With PET-OMat-S (machine-learned potential), we obtain for triclinic V2AlZn2 (P1) (remark: doubtful: the cell and its end members may not have kept one structure) an energy of mixing from V2Al3 and V2Zn3 in the C2/m structure of 18.32 meV/atom.

Calculations on V2Al2Zn (P-1) with WC (remark: doubtful: it includes the strain energy of another functional's geometry) yield an energy of mixing from V2Al3 and V2Zn3 in the C2/m structure of 21.9 meV/atom.